{"compound": "orthorhombic Mo₂TiNbN₄", "space_group": "Pmmm", "system": "in the unit cell of Hf₂TiNbN₄", "method": "DFT-LDA", "density of states within about 0.2 eV of the Fermi level [states/eV per atom]": 0.668}
{"compound": "rhombohedral PtTe", "space_group": "R3̄m", "system": "+2% (0001) biaxial strain, out-of-plane dimension fixed", "method": "DFT-LDA", "density of states within about 0.2 eV of the Fermi level [states/eV per atom]": 0.498, "mean Fermi velocity [10⁵ m/s]": 7.520, "energy relative to the unstrained cell [meV/atom]": 12.31, "mean in-plane stress, positive in tension [GPa]": 4.267}
{"compound": "orthorhombic HfSiCSn", "space_group": "Pmm2", "method": "revTPSS", "density of states within about 0.2 eV of the Fermi level [states/eV per atom]": 0.717}
{"compound": "hexagonal TiMoTe₄", "space_group": "P6̄m2", "system": "+2.4% (0001) biaxial strain, out-of-plane dimension fixed", "method": "DFT-LDA", "density of states within about 0.2 eV of the Fermi level [states/eV per atom]": 0.346, "energy relative to the unstrained cell [meV/atom]": 11.31, "mean in-plane stress, positive in tension [GPa]": 2.996}
{"compound": "Ru3Co", "space_group": "Imm2", "system": "+3% uniaxial strain along [010], other dimensions held", "method": "PBE+rVV10L", "density of states within about 0.2 eV of the Fermi level [states/eV per atom]": 1.129, "mean Fermi velocity [10⁵ m/s]": 3.787, "spin polarisation near the Fermi level [%]": 3.12, "largest spin moment on one atom [μB]": 0.764, "energy relative to the unstrained cell [meV/atom]": 19.03, "uniaxial stress, positive in tension [GPa]": 15.43}
{"compound": "trigonal Ge₂SbGaTe₅", "space_group": "P3m1", "method": "rev-vdW-DF2", "density of states within about 0.2 eV of the Fermi level [states/eV per atom]": 0.284}
{"compound": "TaMoCo6", "space_group": "P4/mmm", "system": "at 7.5 GPa", "method": "GGA-PBE", "density of states within about 0.2 eV of the Fermi level [states/eV per atom]": 0.909}
{"compound": "tantalum disulfide", "system": "2D sheet, ε_biax = -2% in plane", "method": "DFT-LDA", "density of states within about 0.2 eV of the Fermi level [states/eV per atom]": 0.743}